| Crystal | Symmetry | Case | Theory | Result |
|---|---|---|---|---|
| MnCl2 | P-3m1 | - | r2SCAN+U | net spin moment 0.83 μB per atom |
| K3MnCl5 | P63/mcm | - | r2SCAN+rVV10 | maximum magnetic moment on an individual atom 4.47 Bohr magnetons; magnetization 0.00 T; energy change from FM to the most stable non-FM ordering -8 meV per magnetic atom |
| tetragonal CsCdSb | I4_1md, no. 109 | - | HSEsol | theoretical energy gap 0.00 eV |
| orthorhombic Cu2OCl2 | Fddd, no. 70 | double counting: following, kelvin: 600 | PBEsol+DMFT at 600 K, paramagnetic | largest PM-state long-lived site magnetic moment along one axis calculated with DMFT 0.8 Bohr magnetons; largest instantaneous local magnetic moment along one axis from DMFT 0.91 Bohr magnetons |
| Rb2SiBrF5 | P4/nmm | - | DD-r2SCANH with spin-orbit coupling | excess of the smallest direct bandgap over the fundamental bandgap at the DD-r2SCANH level 0.00 eV |
| NbNi4Be2Si2 | I4/mmm | - | DFT-r2SCAN | net spin moment 0.00 μB per atom |
| tetragonal RbLi2F3 | I4/mmm, no. 139 | - | r2SCAN0 | theoretical E_g^dir 11.14 eV; volumetric mass density 3.64 g/cc; E_compound − E_competing phases 19 meV/atom |
| monoclinic NaB2F7 | C2/c, no. 15 | - | DFT-r2SCAN | shear modulus G 5.4 GPa; Young's modulus E 14 GPa |